Computed values

Crystal, Symmetry, Method, Remark, Relative energy vs. the Pmm2 ordering with 50% heteroatomic pairs [meV atom⁻¹]
TiCo2CuAlGa, Amm2, mBEEF, doubtful: it includes the strain energy of another functional's geometry, 4.678
Ba4ZnAg2Al, C2, optPBE-vdW, doubtful: it includes the strain energy of another functional's geometry, -6.747